Simulation summary

formula; method; remark; result
Cmcm VB(001) on P63/mmc MoS2(0001); r2SCAN+rVV10; this method failed a lab check: work of separation; W_sep 1.25 J/m2
Na(110) grown on Ta2GaC(0001); r2SCAN+rVV10; -; "W_sep 1.61 J/m2; minimum atom–atom distance between film and substrate 2.89 Å; contact potential difference Φ(Na) − Φ(Ta2GaC) -1.49 eV"
ScAl3(111) grown on Ag2BaS2(0001); r2SCAN+rVV10; -; "minimum atom–atom distance between film and substrate 2.52 Å; interfacial dipole 0.191 eV"
NaF(100) grown on TiPtSn(110), lattice match 2; r2SCAN+rVV10; -; "W_sep 0.646 J/m2; minimum atom–atom distance between film and substrate 2.02 Å; interfacial dipole -2.53 eV"